Calculated properties

Calculations on a Si dangling bond (backed by two Si and one O) with added OH near the interface of HfO2/SiO2 on Si(001) (0.5 Å into the Si from interface 4, the lower (001) face of Si against SiO2) with HSE06 hybrid DFT (remark: one site in one model) yield a net spin magnetic moment in charge state 0 of 0.00 μB.

With HSE06 hybrid DFT, we obtain for In_Hf defect near the interface between amorphous HfO<sub>2</sub> and the amorphous InGa<sub>3</sub>Zn<sub>2</sub>O<sub>8</sub> beneath it (1.5 Å into the amorphous HfO2 from interface 1, at a site bonded to 5 O) (remark: one site in one model) a net spin magnetic moment in charge state -1 of 0.00 μB, a shortest bond distance from the In atom, to a neighbouring O, charge state -1 of 2.074 Å and a partial charge of the indium atom from intrinsic atomic orbitals, charge state -1 of 1.22 e.

With HSE06 hybrid DFT, we obtain for a missing Si atom near the SiO<sub>2</sub>/4H-SiC(1-100) interface (5.5 Å into the 4H-SiC from interface 1, at a site bonded to 4 C) (remark: one site in one model; the defect moves or rebonds away from this site) a net spin magnetic moment in charge state +1 of 1 μB, a smallest C-C interatomic distance across the vacant site (charge state +1) of 1.56 Å and a maximum on-site spin moment from Hirshfeld partitioning, on C, charge state +1 of 0.48 μB.

Calculations on interstitial O near the a-SiO<sub>2</sub>/a-InGaZnO<sub>4</sub> interface (model 2) (5.2 Å into the amorphous InGaZnO4 from interface 2, bonded to 1 O at charge +2, bonded to 1 Si + 2 Zn at charge -2) with HSE06 hybrid DFT (remark: one site in one model; its depth differs with its charge) yield a net spin magnetic moment in charge state +2 of 2 μB, a d(O–O), shortest bond of the O atom, q = +2 of 1.193 Å, a partial charge of the oxygen atom from intrinsic atomic orbitals, charge state +2 of 0.12 e and a maximum on-site spin moment from Hirshfeld partitioning, on O, charge state +2 of 1.01 μB.

Calculations on a V_O–H pair near the monoclinic HfO<sub>2</sub>(001)/amorphous SiO<sub>2</sub> heterointerface (5.9 Å into the monoclinic HfO2 from interface 1) with HSE06 hybrid DFT (remark: one site in one model; its depth differs with its charge) yield a net spin magnetic moment in charge state -1 of 0.00 μB, a shortest bond distance from the H atom, to a neighbouring Hf, charge state -1 of 1.900 Å and a partial charge of the hydrogen atom from intrinsic atomic orbitals, charge state -1 of -0.23 e.

Calculations on a Si dangling bond (backed by three Si, a centre of the Pb family) with added O near the interface of Si(001)/Si<sub>4</sub>O<sub>5</sub>N<sub>2</sub> interface (0.9 Å into the Si from interface 1) with HSE06 hybrid DFT (remark: one site in one model; the passivant also bonds to other atoms; its rebonding leaves an atom further out short of a bond) yield a net spin magnetic moment in charge state +1 of 0.00 μB, a shortest bond distance from the O atom, to a neighbouring Si, charge state +1 of 1.610 Å and a partial charge of the oxygen atom from intrinsic atomic orbitals, charge state +1 of -0.93 e.

Calculations on near-interfacial C_i defect in an a-HfO<sub>2</sub>/a-InGaZn<sub>4</sub>O<sub>7</sub> stack (4.3 Å into the amorphous HfO2 from interface 1, bonded to 3 O at charge +4, bonded to 1 Hf + 2 O at charge +2) with HSE06 hybrid DFT (remark: one site in one model) yield a net spin magnetic moment in charge state +3 of 1 μB, a shortest bond distance from the C atom, to a neighbouring O, charge state +3 of 1.292 Å, a partial charge of the carbon atom from intrinsic atomic orbitals, charge state +3 of 0.43 e and a maximum on-site spin moment from Hirshfeld partitioning, on C, charge state +3 of 0.42 μB.

With HSE06 hybrid DFT, we obtain for an O vacancy with added 2 H near the interface of SiO2 on relaxed Si0.5Ge0.5(001) (0.0 Å into the amorphous SiO2 from interface 1) (remark: one site in one model) a net spin magnetic moment in charge state 0 of 0.00 μB.